DFT results

At the rev-vdW-DF2 level, C2* on Si-terminated TaSi2(10-12) shows a Bader charge on the adsorbate (net) of -2.57 e, a ΔΦ upon adsorption (1 adsorbate per 1.53 nm²) of 0.03 eV and an ω_max of the adsorbate (harmonic) of 986 cm-1.
At the rev-vdW-DF2 level, RhCl(PF3)2 adsorbed on Rh(111) already carrying 5.1 C2H5 adsorbates per square nanometre (A = 1.57 nm²) shows a Bader charge on the adsorbate (net) of -0.46 e, an adsorption-induced work function change of 0.51 eV and an ω_max of the adsorbate (harmonic) of 815 cm-1.
According to rev-vdW-DF2, SiHOC(CH3)(CHC(CH3)(O)) adsorbed on Ru/Si-terminated CsCl-type RuSi(110) has a Bader charge on the adsorbate (net) of -0.62 e, a ΔΦ upon adsorption (1 adsorbate per 0.97 nm²) of -0.66 eV and an ω_max of the adsorbate (harmonic) of 3049 cm-1.
At the r²SCAN+rVV10 level, NH3 adsorbed on OH-terminated amorphous Ta2O5 (4.7 OH nm⁻²) (molecularly adsorbed at 0.79 per nm²) (remark: one small patch, and a learned potential made the glass; the surface is metastable, as it has a lower form) shows a Bader charge on the adsorbate (net, positive for electron loss) of 0.11 e and a VL shift upon adsorption of -0.33 eV.